First-principles data

According to DFT (r2SCAN), an O atom (bonded to 3 Ga; 3.64 Å from the defect) at interstitial H (charge +1; as a hydroxyl; nearest metals Zn at 2.5 Å, Ga at 2.5 Å, In at 2.6 Å, In at 3.4 Å and In at 3.4 Å) in InGaZnO4 (amorphous) (remark: such values missed their lab check; a learned potential made the glass) has a ¹⁷O NMR quadrupolar coupling parameter C_Q of 4.83 MHz and an asymmetry parameter η of the electric field gradient tensor of 0.38.
According to r2SCAN+rVV10, the band of the wag of SiH2 bonded to two Si (one mode per cell) at the reacting site after the step Si2H6(g) → Si2H5* + H* (at an adatom and the nearest rest atom (bare Si and bare Si)) on clean Si(111)-2×2 with adatoms (1.5 nm² per periodic cell) (remark: the product may have lower forms) has a ν̃_harm of 692 1/cm and a harmonic band position after H → D exchange of 536 1/cm.
According to ωB97X-D3(BJ), gaseous Ag(Me-amd)⁻ (doublet, rearranged, anion of: (N,N'-dimethylacetamidinato)silver) has a Hirshfeld charge q(Ag) of -0.25 e and a Hirshfeld spin on Ag of 0.89.
According to HSE06 + Boltzmann transport with a constant mean free path, LaFe4P12 in Im-3 (r2SCAN structure) (remark: the same calculation in r2SCAN missed its lab check) has an initial slope dρ_H/dB of the ordinary Hall resistivity at 295 K (negative if electron-like) of 2.24 ×10⁻¹⁰ m³/C.
At the DFT-LDA level, a bilayer of WSSe (Se-W-S from the bottom) on WSSe (S-W-Se from the bottom) sliding from AbA BaB to AbA CbC stacking (anion positions in capital letters, lowest atomic plane first) (remark: not checked against measurements; the LDA lacks long-range dispersion) shows an Eb per unit area between layers stacked AbA BaB of 13.51 meV/Å².
According to ωB97X-D3(BJ), the product complex of the gas-phase protolysis Nb((CH3)3CN)(N(CH3)2)3 + HCl → Nb((CH3)3CN)(N(CH3)2)2Cl + HN(CH3)2 (singlet) has a scissile Nb–N bond distance of 2.41 angstrom, a Mayer bond order of the reaction's scissile Nb–N bond of 0.34, a scissile H–Cl bond distance of 2.63 angstrom, a Mayer bond order of the reaction's scissile H–Cl bond of 0.00, a Nb–Cl distance (bond formed in the reaction) of 2.46 angstrom and a Mayer bond order of the Nb–Cl bond formed in the reaction of 0.83.
At the r2SCAN on r2SCAN+rVV10 geometries level, a free-standing (010) film of 6 cation layers cut from antipolar orthorhombic (Pbca) HfO2 (indexed on a 10.0 × 5.2 × 5.0 Å cell, at -3% biaxial strain, bare) (remark: not checked against measurements) shows a surface energy γ (mean of both faces, relative to the equally strained crystal) of 2.0 J/m², an energy relative to the unstrained bulk monoclinic (P21/c) phase of 640.6 meV per cation, a bulk energy difference ΔE (equally strained parent crystal minus unstrained monoclinic P21/c) of 137.8 meV per cation and a magnitude of the vacuum-level step across the film of 0.00 eV.
According to PBE0-D3(BJ)//ωB97X-D3(BJ), the electron-impact fragmentation of ReO3(OH) gas into the positive ion ReO3⁺ and the negative ion OH⁻ (remark: not checked against measurements) has a thermochemical threshold Eth(0 K) of 13.58 eV.